According to CCSD(T)//ωB97X-D3(BJ), the gas-phase dissociative electron attachment e⁻ + AsOCl2 → AsCl2⁻ + O (remark: not checked against measurements; a ground state's spin is unsure) has a reaction threshold energy from thermochemistry at 0 K of 1.52 eV. At the r2SCAN meta-GGA level, an In atom (bonded to 6 O at 2.15 to 2.63 Å) in amorphous oxide with a metal composition of In:Ga:Zn = 1:1:4 (defect-free, quenched sample 2) (remark: such values missed their lab check, which had only other elements; a learned potential made the glass) shows a C_Q(¹¹⁵In) of 58 MHz and a quadrupolar asymmetry parameter ηQ of 0.16. According to HSE06 (partly with r2SCAN force constants) + T-matrix and Boltzmann transport, Fe_{Si} in 4H-silicon carbide (4H polytype, hexagonal (h) Si site, charge -1, 5 unpaired electrons, no free-carrier scattering, 1e20 defects/cm³, averaged over directions) (remark: the same calculation in r2SCAN missed its lab check on dopants that give free carriers; the defect's scattering is probably a little low; leaves out scattering by the defect's spin or reorientation) has a lattice thermal conductivity at room temperature with defect scattering from force-constant changes only of 344 W/m·K. At the r2SCAN+rVV10 level, layered hexagonal (held flat) AlN with Nd on 8.33% of the cation sites (stress-free, one quasi-random Al44Nd4N48 cell) shows a Q_Bader(Al), mean of 2.51 e, a Q_Bader(Nd), mean of 1.84 e and a Q_Bader(N), mean of -2.46 e.